First-principles data

When a Li dopant on a Ba site in tetragonal BTO (space group P4mm) is calculated with DFT-r2SCAN (remark: the perfect host is probably unstable at 0 K), the Bader charge of the Li atom (defect charge +1) is 0.92 e and the Bader charge of the Li atom (defect charge -1) is 0.92 e. When Li on Mg's site in Mg3CdTe4 (space group P-43m) (an ordered alloy) is calculated with r2SCAN+rVV10, the Bader charge of the Li atom (defect charge +1) is 0.87 e and the Bader charge of the Li atom (defect charge -1) is 0.87 e.